First-principles data

* trigonal zirconium titanium carbide Zr₂TiC₃ in P3̄m1: PW91 electronic density of states near the Fermi level (within about 0.2 eV) 0.153 states/eV per atom
* orthorhombic Ta₃Nb₃Ga₄ intermetallic in Amm2: MACE-MPA-0 (machine-learned potential) cell volume per atom 17 Å³/atom
* tetragonal copper hafnium vanadium oxide Cu₂HfVO₄ in P4/mmm, at a pressure of 16 GPa: DFT (LDA) electronic density of states near the Fermi level (within about 0.2 eV) 0.332 states/eV per atom, spin polarisation near the Fermi level 43.65 %, maximum spin magnetic moment on a single atom 1.930 μ_B
* In2GaSbAs2 in P3m1: SevenNet-0 (machine-learned potential) cell volume per atom 30 Å³/atom
* Rb2O6IBr in R3m, +0.5% biaxial strain in the (10-10) plane: DFT-PBEsol strain-induced change in total energy 0.135 meV per atom, ⟨σ∥⟩ (tension positive) 0.205 GPa
* Sr2PbTiO6 in P4mm: SevenNet-l3i5 (machine-learned potential) VRH shear modulus G 29.35 GPa, VRH Young's modulus 75.25 GPa, single-crystal elastic constant C11 152.5 GPa, single-crystal elastic constant C12 75.16 GPa, single-crystal elastic constant C13 52.21 GPa, single-crystal elastic constant C33 39.86 GPa
* orthorhombic InGaNAs in Pmm2, (100) in-plane biaxial strain of -3%: DFT-PBEsol electronic density of states near the Fermi level (within about 0.2 eV) 0.162 states/eV per atom, Fermi velocity averaged over the Fermi surface 3.630 10⁵ m/s, ⟨σ∥⟩ (tension positive) -4.288 GPa
* tetragonal scandium indium aluminum nitride ScInAl₂N₄ in I4̄, (001) in-plane biaxial strain of -1%: DFT-PBE εs 11
* rhombohedral ScSbSe₂Te in R3m: SevenNet-l3i5+D3(BJ) (machine-learned potential) (remark: without LO-TO splitting) maximum zone-center phonon frequency (no LO-TO splitting) 258 cm-1
* TiSiC2 in R3m, +2% biaxial strain in the (0001) plane: DFT-PBEsol mh* (harmonic average over directions) 1.362 m_0, strain-induced change in total energy 11.10 meV per atom, ⟨σ∥⟩ (tension positive) 7.483 GPa
* Sr2ZrFeO6 in Fm-3m, -1.6% uniaxial strain along [110]: MACE-MPA-0 (machine-learned potential) strain-induced change in total energy 1.642 meV per atom, longitudinal stress in uniaxial tension (+) or compression (−) -2.534 GPa
* Co2OSeI2 in P4mm: DFT-PBE ΔHf -0.3 eV/atom